Task: estimate the PBEsol result for a Pt adatom on Cu(111) (remark: the same calculation in r2SCAN+rVV10 missed its lab check on metal adatoms).
Answer: energy change on adsorbing an isolated atom on the surface (negative if bound) -4.919 eV